{"formula": "CH₃C(CH₂)OH adsorbate on Ir(111)", "xc": "rev-vdW-DF2", "minimum adsorbate–surface C–Ir distance [angstrom]": 2.12, "minimum adsorbate–surface O–Ir distance [angstrom]": 2.23, "d_max(C-C) within the adsorbate [angstrom]": 1.51, "intra-adsorbate C–O bond length [angstrom]": 1.49}